Simulation summary

* ordered Na<sub>0.5</sub>Li<sub>0.5</sub>Ta<sub>0.25</sub>Nb<sub>0.75</sub>O<sub>3</sub> (R3): DFT (PBEsol) E<sub>form</sub> -2.7 eV/atom
* thallium lead iodide (TlPbI<sub>3</sub>) (Cmcm): PET-MAD-S 1.6 (machine-learned potential) E<sub>form</sub> -0.9 eV/atom
* β-Ge3N4 (P63/m): DFT (PBE) (remark: doubtful: it includes the strain energy of another functional's geometry) E<sub>form</sub> 0.0 eV/atom; vs experiment: Ge3N4 (phase not stated): formation enthalpy -65.3 kJ/mol (298 K)
* magnesium mercury zinc telluride (MgHgZnTe<sub>3</sub>) (P3m1): PET-OMat-S (machine-learned potential) E<sub>form</sub> -0.5 eV/atom
* ilmenite-type MgSnO<sub>3</sub> (R-3): RPBE (remark: doubtful: it includes the strain energy of another functional's geometry) E<sub>form</sub> -1.9 eV/atom
* CoCuSi2 (Pmn21): MACE-MPA-0 (machine-learned potential) E<sub>form</sub> -0.2 eV/atom
* InSbSe<sub>3</sub> (R3m), two-dimensional structure, 1L: r2SCAN+D4 (remark: doubtful: it includes the strain energy of another functional's geometry) E<sub>form</sub> -0.4 eV/atom
* Ta<sub>5</sub>Nb intermetallic (P2/m): PET-OMat-S (machine-learned potential) E<sub>form</sub> 0.0 eV/atom
* Sn<sub>2</sub>CGe (P3m1): DFT (PBE) E<sub>form</sub> 0.7 eV/atom
* Nb<sub>2</sub>CN (Pmmn): DFT (PBE) (remark: doubtful: it includes the strain energy of another functional's geometry) E<sub>form</sub> -0.9 eV/atom
* α-GaPO4 (P3121): r2SCAN meta-GGA E<sub>form</sub> -2.4 eV/atom; vs experiment: formation enthalpy -1413 kJ/mol (trigonal)
* PtAuSn<sub>8</sub> intermetallic (C222): DFT (PBE) (remark: doubtful: it includes the strain energy of another functional's geometry) E<sub>form</sub> -0.2 eV/atom
* baddeleyite-type HfO<sub>2</sub>: DFT-LDA (remark: doubtful: it includes the strain energy of another functional's geometry) E<sub>form</sub> -4.0 eV/atom; vs experiment: formation enthalpy -1144.7 kJ/mol, or -3.9547 eV/atom (monoclinic, 298 K)
* vanadium niobium sulfide (VNbS<sub>4</sub>) (Cmmm): PET-OMat-S (machine-learned potential) E<sub>form</sub> -0.8 eV/atom
* PtAu3Bi2Sn2 (P3m1): PET-MAD-S 1.6 (machine-learned potential) E<sub>form</sub> -0.1 eV/atom
* molybdenum boride (Mo<sub>3</sub>B<sub>2</sub>) (P4/mbm): DFT-LDA (remark: doubtful: it includes the strain energy of another functional's geometry) E<sub>form</sub> -0.4 eV/atom